At the r2SCAN level, rhombohedral strontium lanthanum tantalum oxide Sr2LaTaO6 in R-3 shows a highest zone-center phonon frequency of the computed cell of 777.4 1/cm.

At the PBEsol level, monoclinic MgZnSeTe in Cc shows a highest zone-center phonon frequency of the computed cell of 284.6 1/cm, an alloy formation enthalpy from the I-42d parent compounds Zn2SeTe and Mg2SeTe of 11.30 meV per atom and a hole eff. mass (directional harmonic avg.) of 0.341 mₑ.

At the r2SCAN level, rhombohedral potassium actinium telluride KAcTe2 in R-3m shows a highest zone-center phonon frequency of the computed cell of 127.6 1/cm.

According to HISS+SOC, Ag2CdSiS2Te2 in Fmm2 has a highest zone-center phonon frequency of the computed cell of 488.2 1/cm.

At the r2SCAN level, monoclinic CdHg4Se2STe2 in Cm shows a highest zone-center phonon frequency of the computed cell of 241.3 1/cm and an alloy formation enthalpy from the Cm parent compounds CdHg4Se3Te2 and CdHg4S3Te2 of 2.467 meV per atom.

According to SevenNet-0 (machine-learned potential), LuSbO2 in C2/m has a highest zone-center phonon frequency of the computed cell of 485.7 1/cm.

According to r2SCAN+D3(BJ), rhombohedral SbAlO3 in R3m has a highest zone-center phonon frequency of the computed cell of 779.6 1/cm.

According to r2SCAN, rhombohedral lanthanum indium gallium oxide La2InGaO6 in R-3 has a highest zone-center phonon frequency of the computed cell of 679.7 1/cm.

At the SevenNet-0 (machine-learned potential) level, tetragonal hafnium vanadium indium carbide HfV2InC in P4/mmm shows a highest zone-center phonon frequency of the computed cell of 654.9 1/cm.

According to PBEsol, Cs2ZnCl5 in P4/mmm has a highest zone-center phonon frequency of the computed cell of 243.9 1/cm.

According to r2SCAN+D3(BJ)-ATM, Ruddlesden-Popper Sr2TiO4 in I4/mmm has a highest zone-center phonon frequency of the computed cell of 831.4 1/cm.

At the r2SCAN level, monoclinic AlGa2PO7 in Cm shows a highest zone-center phonon frequency of the computed cell of 1164 1/cm and an alloy formation enthalpy from the R3m parent compounds Al3PO7 and Ga3PO7 of 1.638 meV per atom.

At the r2SCAN level, tetragonal Ga8Sb5As3 in I-4m2 shows a highest zone-center phonon frequency of the computed cell of 239.6 1/cm and an alloy formation enthalpy from the F-43m parent compounds GaAs and GaSb of 34.27 meV per atom.

At the r2SCAN level, monoclinic LiGaSTe in Cc shows a highest zone-center phonon frequency of the computed cell of 366.8 1/cm.

According to PBEsol, tetragonal Li6SbAs in P4/mmm has a highest zone-center phonon frequency of the computed cell of 444.8 1/cm and an alloy formation enthalpy from the Fm-3m parent compounds Li3Sb and Li3As of 10.53 meV per atom.

According to r2SCAN, monoclinic Fr2K4I4BrCl in Cm has a highest zone-center phonon frequency of the computed cell of 138.1 1/cm and an alloy formation enthalpy from the Cm parent compounds FrK2I2Br and FrK2I2Cl of 1.004 meV per atom.

At the PBEsol level, tetragonal strontium lead telluride Sr4PbTe5 in I4/m shows a highest zone-center phonon frequency of the computed cell of 130.5 1/cm.

At the LDA level, Ba4SeSH4 in Cmmm shows a highest zone-center phonon frequency of the computed cell of 899.5 1/cm.

According to r2SCAN, rock-salt CaO in Fm-3m has a highest zone-center phonon frequency of the computed cell of 397.9 1/cm.

According to PET-MAD-S 1.6 (machine-learned potential), monoclinic CaInAlCl4F2 in C2 has a highest zone-center phonon frequency of the computed cell of 657.6 1/cm and an alloy formation enthalpy from the P312 parent compounds CaInAlF6 and CaInAlCl6 of -21.43 meV per atom.

According to EAM (force field), rhombohedral PtPdCo3Ni intermetallic in R3m has a highest zone-center phonon frequency of the computed cell of 455.4 1/cm.

According to rVV10, trigonal HfSnS2Se2 in P-3m1 (remark: doubtful: it relaxed to a cell whose proportions differ from the given one's by over 8%) has a highest zone-center phonon frequency of the computed cell of 319.1 1/cm.

At the PET-OMat-S (machine-learned potential) level, trigonal calcium zinc telluride CaZnTe2 in P-31m shows a highest zone-center phonon frequency of the computed cell of 211.3 1/cm.

At the PBEsol level, triclinic Ag2GaBSeS3 in P1 shows a highest zone-center phonon frequency of the computed cell of 626.8 1/cm and an alloy formation enthalpy from the I-4 parent compounds Ag2GaBS4 and Ag2GaBSe4 of 0.954 meV per atom.